Computed values

r2SCAN meta-GGA run on Ba5Ta4O15 (space group P-3m1), (0001) surface, ending in Ba over 3 O finished: surface energy γ = 0.69 J/m2
r2SCAN meta-GGA run on CsK₂ (space group P6₃/mmc, hexagonal), (101̄0) face, terminated by half a plane of K, with 2 K and Cs₂K beneath finished: surface energy γ = 0.11 J/m2